First-principles data

Crystal; Symmetry; System; Method; Remark; Result
amorphous multicomponent oxide with In, Ga and Zn cations in a mole ratio of 1:1:2; -; "O atom (neighbours Ga at 1.85 Å (which has 4 O), Zn at 1.90 Å (4 O), Ga at 1.94 Å (3 O); 3.09 Å from the defect) at an O vacancy holding one H (charge -1; as H on metal; the missing O was bonded to 1 Ga and 2 Zn; nearest metals Zn at 1.6 Å, Ga at 1.7 Å, Zn at 2.1 Å, Zn at 3.2 Å and Ga at 3.3 Å)"; r2SCAN ΔSCF; "not checked against measurements; a learned potential made the glass; it may ionize in a larger cell; metals trap two of the electrons, and in HSE06 such forms are almost never as stable as charge +1; without the cell's charged background, about 0.2 eV higher per unit of positive charge"; oxygen 1s core-level binding energy minus its mean value in the film without defects -0.21 eV
SiO2/GaN structure with polar interfaces; -; "added O atom (bonded to 4 Ga at 2.00 to 2.09 Å; 1.3 Å into the GaN from the interface at the Ga face (0001) of GaN) at an N vacancy with added O (charge +1; 1.3 Å into the GaN from the interface at the Ga face (0001) of GaN) in a stack"; HSE06 ΔSCF; "atoms' shifts narrowly missed their lab check; one small model of the interface; includes this model's interface dipole"; O 1s core-level shift with respect to the mean binding energy in the interior of a-SiO2 without the defect 0.67 eV
amorphous HfO2 on an amorphous In2O3 substrate; -; "O atom (bonded to 4 In at 2.16 to 2.27 Å; 2.8 Å from the defect's centre; 4.8 Å into the amorphous In2O3 from the interface) at an O vacancy with added 2 F (charge 0; 5.5 Å into the amorphous In2O3 from the interface) in a stack"; HSE06 ΔSCF; "atoms' shifts narrowly missed their lab check; one small model of the interface; includes a wider rearrangement of the stack"; O 1s binding energy shift with respect to the same atom without the defect 0.23 eV
pristine β-Si3N4(0001); -; "O atom (bonded to C; O-C 1.13 Å) of intact adsorbed Mo(CO)6, coverage = 0.67/nm2"; HSE06 ΔSCF on r2SCAN+rVV10 geometries; "not checked against measurements; the surface is metastable, as it has a lower form; at best metastable, as a reacted form is lower; less sure, as electrons probably drifted into a level that the hole pulls down"; core-level O 1s binding-energy shift relative to O bonded to C in gaseous hexacarbonylmolybdenum 0.15 eV
amorphous multicomponent oxide with In, Ga and Zn cations in a mole ratio of 1:4:1; -; O atom (neighbours Ga at 1.87 Å (which has 5 O), Ga at 1.92 Å (5 O), In at 2.10 Å (5 O)), pristine, quenched model 8; LAK ΔSCF on r2SCAN geometries; "not checked against measurements; a learned potential made the glass"; oxygen 1s core-level binding energy minus its mean value in the film without defects -0.26 eV
amorphous multicomponent oxide with In, Ga and Zn cations in a mole ratio of 1:1:4; -; "O atom (neighbours Ga at 1.90 Å (which has 4 O), Ga at 1.91 Å (4 O), Zn at 1.95 Å (4 O), Zn at 2.27 Å (4 O); 1.59 Å from the defect) at an O vacancy (charge +2; the missing O was bonded to 1 In, 1 Ga and 2 Zn; nearest metals Zn at 2.1 Å, Zn at 2.3 Å, Ga at 2.3 Å, In at 2.6 Å and Ga at 2.9 Å)"; r2SCAN ΔSCF; "not checked against measurements; a learned potential made the glass; without the cell's charged background, about 0.2 eV higher per unit of positive charge"; oxygen 1s core-level binding energy minus its mean value in the film without defects 1.22 eV
amorphous In-Ga-Zn oxide (In:Ga:Zn = 2:3:1); -; "O atom (neighbours Ga at 1.81 Å (which has 4 O), Zn at 1.90 Å (4 O), Zn at 2.00 Å (3 O); 3.02 Å from the defect) at an O vacancy (charge 0; the missing O was bonded to 2 In, 1 Ga and 1 Zn; nearest metals Zn at 1.4 Å, In at 1.8 Å, In at 2.3 Å, Ga at 2.7 Å and Ga at 3.8 Å)"; r2SCAN ΔSCF; "not checked against measurements; a learned potential made the glass"; oxygen 1s core-level binding energy minus its mean value in the film without defects -0.29 eV
β-Ga2O3; C2/m, No. 12; In substitutional on Ga adjacent to an interstitial H atom (In_{Ga}–H_{i}), charge +1, on the Ga site with 6 O at 1.94 to 2.07 Å, atom: O with 1 H at 1.00 Å, 2 Ga at 1.93 to 2.12 Å and 1 In at 2.26 Å, 1.0 Å from the defect; PBEsol ΔSCF on r2SCAN geometries; such values missed their lab check; "O 1s XPS chemical shift vs. the equivalent site in the defect-free crystal 2.19 eV; O 1s BE shift referenced to the mean over O sites in the pristine host 1.97 eV"
gaseous acetic acid (AcOH); -; O atom (bonded to H and C), isolated molecule; CCSD(T) with a fixed core hole on r2SCAN+rVV10 geometries; -; O 1s chemical shift referenced to the oxygen atom bonded to 2 H in the free H2O molecule 0.32 eV
amorphous Ga-Zn mixed oxide with a molar Ga-to-Zn ratio of 2:1; -; "O atom (neighbours Ga at 1.92 Å (which has 4 O), Zn at 1.95 Å (3 O), Zn at 2.00 Å (4 O), Ga at 2.12 Å (5 O); 2.38 Å from the defect) at an O vacancy holding two H (charge 0; as two H on metals; the missing O was bonded to 2 Ga and 1 Zn; nearest metals Ga at 2.0 Å, Zn at 2.0 Å, Ga at 2.3 Å, Ga at 3.2 Å and Ga at 3.2 Å)"; r2SCAN ΔSCF; "not checked against measurements; a learned potential made the glass"; oxygen 1s core-level binding energy minus its mean value in the film without defects 0.48 eV
amorphous In-Zn oxide (In:Zn = 1:5); -; "O atom (of a hydroxyl; neighbours Zn at 1.91 Å (which has 4 O), Zn at 1.94 Å (4 O), Zn at 2.13 Å (5 O); H at 0.994 Å; 0.99 Å from the defect) at interstitial H (charge -1; as a hydroxyl; nearest metals Zn at 2.0 Å, Zn at 2.3 Å, Zn at 2.5 Å, Zn at 2.5 Å and Zn at 2.8 Å)"; LAK ΔSCF on r2SCAN geometries; "a learned potential made the glass; it may ionize in a larger cell; metals trap two of the electrons, and in HSE06 such forms are almost never as stable as charge +1; without the cell's charged background, about 0.2 eV higher per unit of positive charge"; oxygen 1s core-level binding energy minus its mean value in the film without defects 1.06 eV
amorphous HfO2 on an amorphous Al2O3 substrate; -; "O atom (bonded to 4 Hf at 2.02 to 2.80 Å; 6.0 Å from the defect's centre; 5.5 Å into the amorphous HfO2 from the interface) at an O vacancy (charge -2; 0.5 Å into the amorphous HfO2 from the interface) in a stack"; HSE06 ΔSCF; "atoms' shifts narrowly missed their lab check; one small model of the interface; includes a wider rearrangement of the stack"; O 1s binding energy shift with respect to the same atom without the defect -0.48 eV